Computed values

HfSn3Se8, isolated sheet
functional: PET-OMAD-S+D3(BJ) (machine-learned potential)
remark: doubtful: the cell and its end members may not have kept one structure
mixing enthalpy ΔH_mix with respect to SnSe2 and HfSe2 in the same 2D structure: 29.77 meV atom⁻¹

HfSnSe4, sheet
functional: HSEsol
remark: doubtful: it includes the strain energy of another functional's geometry
mixing enthalpy ΔH_mix with respect to SnSe2 and HfSe2 in the same 2D structure: 52.34 meV atom⁻¹